Calculated properties

According to DFT (r2SCAN), interstitial O in Ta2N [P-31m] (most stable site, O next to 6 Ta and 2 N) has a shortest O-Ta interatomic distance of 2.20 Å, a shortest O-N interatomic distance of 2.56 Å and a d(O–nearest ideal Ta site) of 2.14 Å.